Simulation summary

Crystal, System, Theory, Remark, Result
the reaction CH3OH* → CH3O* + H* on Ru(10-15) precovered with 1.8 acac per nm², "1.69 nm² cell, acac: acetylacetonate", RPBE//rev-vdW-DF2, "the barrier may be too high, as the path starts above the reactants' lowest state; any barrier to entering the layer is left out", energy of the transition state relative to the gas-phase reactant 0.39 eV
reaction Ir(MeCp)(chd)* → Ir(MeCp)* + chd* on Ir(211) precovered with 5.5 H per nm², "1.82 nm² cell, chd: 1,3-cyclohexadiene", r2SCAN+rVV10//rev-vdW-DF2, the same calculation in rev-vdW-DF2 missed its lab check on clean surfaces' barriers, energy of the transition state relative to the gas-phase reactant -3.86 eV
H abstraction from HCOOH* forming COOH* and H* on Rh(111) functionalized with 1.9 acac per nm², "1.57 nm² cell, acac: acetylacetonate", optB88-vdW//rev-vdW-DF2, the same calculation in rev-vdW-DF2 missed its lab check on clean surfaces' barriers; any barrier to entering the layer is left out, energy of the transition state relative to the gas-phase reactant -0.40 eV
the reaction CH3OH* → CH3O* + H* on Mo(321) precovered with 6.3 I per nm², 1.11 nm² cell, rev-vdW-DF2, "this method missed its lab check on clean surfaces' barriers; the layer rearranges into a higher form than its reference, and a lower one may exist; any barrier to entering the layer is left out", energy of the transition state relative to the gas-phase reactant -0.31 eV
Al(CH3)2Cl* dissociation to Al(CH3)2* and Cl* on the Al/Co-terminated CoAl(110) surface at a preadsorbed CO coverage of 6.6 nm⁻², lateral cell area: 0.91 nm², RPBE//rev-vdW-DF2, any barrier to entering the layer is left out, energy of the transition state relative to the gas-phase reactant 1.00 eV
reaction Ti(CH3CH(CH3)O)4* → Ti(CH3CH(CH3)O)3* + CH3CH(CH3)O* on Si-terminated C54-TiSi2(111) precovered with 8.8 Si per nm², lateral cell area: 1.82 nm², RPBE//rev-vdW-DF2, "the search may have missed a lower arrangement of the layer; the path may rise further; only an estimate, as no saddle converged", energy of the transition state relative to the gas-phase reactant 0.42 eV
reaction SiCl4* → SiCl3* + Cl* on Si-terminated MnP-type RhSi(011) (axes b < a < c) precovered with 3.8 PF3 per nm², lateral cell area: 1.58 nm², RPBE//rev-vdW-DF2, -, "energy of the transition state relative to the gas-phase reactant 2.58 eV; energy of the transition state less that on the clean surface, both relative to the gas 1.15 eV"
"SiHCl3(ads) → SiHCl2(ads) + Cl(ads) on WSi2(112) (tetragonal, Si termination, F precoverage 14.5 nm⁻²)", lateral cell area: 1.24 nm², rev-vdW-DF2, "this method missed its lab check on clean surfaces' barriers; the layer has a lower arrangement that the search missed; the surface itself rearranges; counts from the reactant's rearranged layer; the top may be too high, as its layer is in a higher form than the reactant's; may include a further rebuilding of the surface; only an estimate, as no saddle converged", energy of the transition state relative to the gas-phase reactant 1.91 eV
reaction Ni(dmap)2* → Ni(dmap)* + dmap* on Ni/Si-terminated NiSi(111) precovered with 3.9 CH3 per nm², "1.54 nm² cell, dmap: 1-dimethylamino-2-propoxide", rev-vdW-DF2, "this method missed its lab check on clean surfaces' barriers; the barrier may be far too high, as the path may not begin at the reactant's lowest pose; the saddle has no imaginary mode on a rigid slab; the layer rearranges into a higher form than its reference, and a lower one may exist; DFT didn't follow the whole path", energy of the transition state relative to the gas-phase reactant -0.49 eV
"AlH(CH3)2* → AlH(CH3)* + CH3* on F-precovered, Al-terminated RuAl(100) (13.0 F/nm²)", lateral cell area: 1.07 nm², rev-vdW-DF2, "this method missed its lab check on clean surfaces' barriers; the barrier may be too high, as the path starts above the reactants' lowest state; the saddle has no imaginary mode on a rigid slab; the surface itself rearranges; the layer rearranges into a higher form than its reference, and a lower one may exist; any barrier to entering the layer is left out; the saddle is mainly another motion than the bond's breaking", energy of the transition state relative to the gas-phase reactant -0.51 eV
Co(CO)3(NO)* → Co(CO)2(NO)* + CO* on CoSi2(111) with Si termination and a CH3 precoverage of 5.4 per nm², lateral cell area: 1.12 nm², r2SCAN+rVV10//rev-vdW-DF2, the same calculation in rev-vdW-DF2 missed its lab check on clean surfaces' barriers; the surface itself rearranges; any barrier to entering the layer is left out, energy of the transition state relative to the gas-phase reactant -0.30 eV
the reaction SiH3Cl* → SiH3* + Cl* on Si-terminated tetragonal MoSi2(112) precovered with 9.7 CO per nm², 1.24 nm² cell, RPBE//rev-vdW-DF2, "the layer has a lower arrangement that the search missed; the surface itself rearranges; counts from the reactant's rearranged layer; the top may be too high, as its layer is in a higher form than the reactant's; may include a further rebuilding of the surface; only an estimate, as no saddle converged", energy of the transition state relative to the gas-phase reactant 3.24 eV
the reaction SiHCl3* → SiHCl2* + Cl* on Si-terminated PtSi(011) (axes b < a < c) precovered with 6.3 Cl per nm², 1.58 nm² cell, RPBE//rev-vdW-DF2, "the barrier may be too high, as the path starts above the reactants' lowest state; the surface itself rearranges", energy of the transition state relative to the gas-phase reactant 3.59 eV
RuO4* → RuO3* + O* step on CsCl-type RuSi(110) with Ru/Si termination and a N(CH3)2 precoverage of 4.1 nm⁻², lateral cell area: 0.97 nm², rev-vdW-DF2, "this method missed its lab check on clean surfaces' barriers; the surface itself rearranges; the layer rearranges into a higher form than its reference, and a lower one may exist; only an estimate, as no saddle converged", "energy of the transition state relative to the gas-phase reactant -2.96 eV; energy of the transition state less that on the clean surface, both relative to the gas 0.89 eV"